Computed values

When Nb2TiMoO8 (Cm, no. 8) is calculated with LDA (remark: not the ground state; doubtful: it includes the strain energy of another functional's geometry), the formation energy is -2.7 eV atom⁻¹.
We ran PBEsol on a sheet of Hf2TiSnS8 (uniaxial strain of +1.5% in the sheet plane, transverse to the shortest primitive vector) and found that its in-plane transverse strain is -0.259 %.
When Li2VNbO6 (P4/m, no. 83) is calculated with PBE (remark: doubtful), the harmonic mean of the directional hole effective masses is 1.886 m_e.
When Al2NP (P3m1) is calculated with r2SCAN, the mean atomic volume is 15 A^3/atom.
We ran LAK on InScPBr (P4mm, no. 99) (remark: doubtful: so small a gap may close between the k-points) and found that its calculated band gap Eg is 0.0 eV.
We ran PET-MAD-S 1.6+D3(BJ) (machine-learned potential) on HfZr3O8 (P-4m2, no. 115) (-1% [110] uniaxial strain) and found that its strain energy per atom is 1.500 meV atom⁻¹ and its tension-positive uniaxial stress is -4.359 GPa.
We ran PBE on RuPt (P4/mmm, no. 123) and found that its DOS near EF (about ±0.2 eV) is 1.445 states/eV per atom and its mean Fermi speed is 4.680 10⁵ m/s.
We ran PBEsol on Mg2SSe (P3m1, no. 156) and found that its volumetric mass density is 2.730 g/cc, its mean nearest-neighbour distance is 2.487 Å, its lattice parameter a is 4.099 Å, its unit-cell edge length c is 20.02 Å and its ⟨dNN⟩ (Mg site, 4-fold coordination) is 2.509 Å.
We ran LDA+U on Pb2ZrTiO6 (Pmm2) (+1% biaxial strain in the (001) plane) and found that its calculated minimum direct band gap is 2.673 eV.
We ran PBEsol on CdMg2ZnO4 (Pm, no. 6) (+2.25% [010]/[001] shear strain) and found that its mean nearest-neighbour distance is 1.989 Å, its distance from oxygen to the closest atom in its first coordination shell is 1.929 Å and its first-shell O bond distance (max.) is 2.213 Å.
We ran PBE+D3(BJ) on TaPtSe4 (P2/m, no. 10) and found that its volumetric mass density is 8.813 g/cc, its mean nearest-neighbour distance is 2.556 Å, its lattice parameter a is 5.747 Å, its lattice constant b is 3.628 Å, its unit-cell edge length c is 6.253 Å and its β (conventional cell) is 90.50 deg.
When Ge3Si (P-4m2, no. 115) is calculated with GFN1-xTB (tight binding), the elastic modulus C44 is 42.89 GPa, the νH is 0.288, the empirically estimated Vickers hardness is 5.411 GPa, the longitudinal sound velocity vl (polycrystalline) is 5.286 km s⁻¹, the polycrystalline shear wave velocity is 2.885 km s⁻¹ and the Debye temperature from elastic constants is 333.4 K.